Simulation summary

Q: What does PBEsol give for SnGeSi2O8 in Pmmm (+2.4% uniaxial strain along [010])?
A: The harmonic average of the effective mass of holes over crystal directions is 1.433 mₑ, the energy relative to the unstrained structure is 7.017 meV/atom and the applied uniaxial stress (σ > 0 for tension) is 10.12 GPa.